DFT results

formula; space group; theory; calculated energy band gap [eV]
AlAgSeS; I212121, #24; HSE06+D3; 2.8
Ca2K3SbO6; C2/m, #12; r2SCAN0; 5.8